Calculated properties

rVV10 gives C8H4N2Se2 in P21/c (remark: without LO-TO splitting) a top optical phonon of 3126 cm⁻¹. PET-OMat-S (machine-learned potential) predicts that monoclinic Ag2CuSn2 in C2/m (remark: without LO-TO splitting) has a top optical phonon of 141 cm⁻¹. r2SCAN meta-GGA gives tetragonal Ti4MoIr3 in I4/mmm (remark: without LO-TO splitting) a top optical phonon of 350 cm⁻¹. PET-MAD-S 1.6 (machine-learned potential) gives tetragonal Cd3HgS3Se in P4/mmm (remark: without LO-TO splitting) a top optical phonon of 244 cm⁻¹. DFT (PBEsol) gives orthorhombic MnFe8Pd3 in Pmmm (remark: without LO-TO splitting) a top optical phonon of 284 cm⁻¹. EAM (force field) predicts that WCu8 in I4/mmm (remark: doubtful: it relaxed to a cell whose proportions differ from the given one's by over 8%; without LO-TO splitting) has a top optical phonon of 242 cm⁻¹. MACE-MPA-0 (machine-learned potential) predicts that orthorhombic SrLi2Pd in Cmcm (remark: without LO-TO splitting) has a top optical phonon of 334 cm⁻¹. EAM (force field) predicts that tetragonal Fe7Co9 in I4/mmm (remark: without LO-TO splitting) has a top optical phonon of 303 cm⁻¹. PET-OMat-S (machine-learned potential) gives rhombohedral Na2LiCu3Si6 in R32 (remark: without LO-TO splitting) a top optical phonon of 495 cm⁻¹. PET-OMat-S (machine-learned potential) gives orthorhombic Fe5Sn in Cmmm (remark: without LO-TO splitting) a top optical phonon of 298 cm⁻¹. r2SCAN+D3(BJ) gives monoclinic C4H7BrINS2 in Cc (at a pressure of 12 GPa) (remark: without LO-TO splitting) a top optical phonon of 3261 cm⁻¹. DFT (PBEsol) gives MgSc2Ir in P4/mmm (remark: without LO-TO splitting) a top optical phonon of 260 cm⁻¹. DFT (PBEsol) predicts that cubic ordered Ge0.5Si2.5N4 in F-43m (remark: without LO-TO splitting) has a top optical phonon of 960 cm⁻¹. DFT (PBEsol) predicts that Na4UO5 in I4/m (remark: without LO-TO splitting) has a top optical phonon of 668 cm⁻¹. PET-MAD-S 1.6+D3(BJ) (machine-learned potential) predicts that C2Cl4N3P in Cmcm (at 4 GPa) (remark: without LO-TO splitting) has a top optical phonon of 1551 cm⁻¹. DFT (PBEsol) gives Mg3LaSc2 in P4/mmm (remark: without LO-TO splitting) a top optical phonon of 263 cm⁻¹. MACE-MPA-0 (machine-learned potential) predicts that rhombohedral AlZn2SbO6 in R3 (remark: without LO-TO splitting) has a top optical phonon of 690 cm⁻¹. MACE-MPA-0 (machine-learned potential) gives tetragonal Sr2CuInO3S in P4/nmm (remark: without LO-TO splitting) a top optical phonon of 606 cm⁻¹. DFT-LDA gives tetragonal MgIrLi2 in P4/mmm (remark: without LO-TO splitting) a top optical phonon of 477 cm⁻¹. DFT (PBEsol) gives orthorhombic ordered Mg0.75Zn0.25O in Pmmm ((100) in-plane biaxial strain of -1%) (remark: without LO-TO splitting) a top optical phonon of 571 cm⁻¹. DFT-LDA predicts that tetragonal MnAlPb in P4/nmm (remark: doubtful; without LO-TO splitting) has a top optical phonon of 319 cm⁻¹. DFT (PBEsol) gives orthorhombic Cr2HgN in Pmmn (remark: without LO-TO splitting) a top optical phonon of 573 cm⁻¹. DFT (PBEsol) gives cubic KYHfTiO6 in F-43m (remark: without LO-TO splitting) a top optical phonon of 887 cm⁻¹. r2SCAN+D3(BJ) predicts that C2H4N4 in P21/c (at 1 GPa) (remark: without LO-TO splitting) has a top optical phonon of 3345 cm⁻¹.